clean Si(001)-2×1, reaction AsH2C(CH3)3(g) → AsHC(CH3)3* + H* (dissociative adsorption) at neighbouring atoms of two dimers in one row (bare Si and bare Si), 2.36 nm² cell | HSE06-D3(BJ)//r²SCAN+rVV10 (remark: r2SCAN+rVV10 missed its lab check on barriers; the path was followed in a higher electronic state) | activation barrier (from the adsorbed state) 0.49 eV
melt-quenched amorphous InGaZnO4 (quench rate 3 K/ps), Zn atom (neighbours O at 1.90, 1.94, 1.98 and 2.06 Å; nearest metal Ga at 2.74 Å; 2.34 Å from the defect) at interstitial H (charge +1; as a hydroxyl; nearest metals Zn at 2.3 Å, Zn at 2.4 Å, Zn at 2.5 Å, Ga at 2.6 Å and In at 2.9 Å) | HSE06 ΔSCF on r²SCAN geometries (remark: not checked against measurements; a learned potential made the glass; includes a lasting rearrangement of the glass; without the cell's charged background, about 0.2 eV higher per unit of positive charge) | core-level Zn 2p binding-energy shift (relative to its element's mean in the defect-free film) 0.42 eV
bimolecular gas-phase abstraction step SiCl3 + IrCl(CO)3 → SiCl4 + Ir(CO)3 | transition-state theory with Eckart tunneling on ωB97M-V//ωB97X-D3(BJ) (remark: not checked against measurements; overstated, as the saddle lies below the reactants; strong spin-orbit coupling is left out) | log10 of the rate constant in cm³ molecule⁻¹ s⁻¹ (100 °C, high-pressure limit) -9.7 | log10 of the rate constant in cm³ molecule⁻¹ s⁻¹ (200 °C, high-pressure limit) -10.0 | log10 of the rate constant in cm³ molecule⁻¹ s⁻¹ (300 °C, high-pressure limit) -10.9 | log10 of the rate constant in cm³ molecule⁻¹ s⁻¹ (400 °C, high-pressure limit) -11.6
Mg3CdTe4 [P-43m], interstitial F, an ordered alloy | DD-RSH-CAM (remark: a lower state may be missing; spin-orbit coupling matters here, and is left out; this method missed its lab check) | transition level above valence band (+1/-1) 0.81 eV | transition level below conduction band (+1/-1) 2.55 eV
monoclinic HfO2 [P21/c], Ta on Hf's site next to Y on Hf's site, charge -1, spin 1/2, about C1 symmetry, nucleus: Hf with 7 O at 2.06 to 2.25 Å, 3.43 Å from the atom with the most spin | HSE06 hybrid DFT (remark: hardly checked against measurements for such a metal; the isotropic part lacks core polarization) | principal ¹⁷⁷Hf hyperfine value (smallest in size) 10.4 MHz | principal ¹⁷⁷Hf hyperfine value (middle in size) 10.7 MHz | principal ¹⁷⁷Hf hyperfine value (largest in size) 11.4 MHz
monoclinic β-Ga2O3 (C2/m) with 5.56% of the O atoms replaced by I (3.2×10²¹ cm⁻³), neutral-dopant supercell, site adjacent to 3 Ga atoms (1 on tetrahedral sites), cell held at the pristine r2SCAN lattice, spin-orbit coupling omitted | HSE06 on r²SCAN geometries (remark: not checked against measurements; the valence band edge is ill-defined) | shift on doping of the lowest level into which the valence band edge splits -0.262 eV | spectral weight of the lowest level into which the valence band edge splits 53 % | shift on doping of the second-lowest level into which the valence band edge splits 1.293 eV | spectral weight of the second-lowest level into which the valence band edge splits 23 %
RuO2 (ruthenium oxide) [P42/mnm], bound F–vacancy pair, with the vacancy on the O site,, 3 Ru and 1 O around the F atom, energy to form the vacancy counted, F2 gas as the F source, removed O placed in a pure O reservoir | r²SCAN+rVV10 on rescaled r²SCAN geometries (remark: not checked against measurements; run without spin, though r2SCAN would give the crystal moments) | solution energy (without zero-point energy) -0.70 eV | solution energy (with zero-point energy from r2SCAN) -0.66 eV
unmodified iridium (111), ordered monolayer of the phosphonic acid C18H39O3P (R-PO(OH)2 → RPO3H* + ½ H2, R = octadecyl), grafting density 5.24 molecules/nm², 1 per simulation cell | BEEF-vdW on rev-vdW-DF2 geometries (remark: not checked against measurements; a thicker slab probably binds a little more strongly) | reaction energy per molecule (from the uncoated surface and the gas, negative if favourable) -1.94 eV